Q: What does PET-MAD-S 1.6 (machine-learned potential) give for InCuSiSe4 in I-4?
A: The ΔEf is -0.54 eV per atom.

Task: estimate the mBJ result for titanium(IV) nitride in R-3m.
Answer: hole effective mass (harmonic mean over directions) 0.291 m0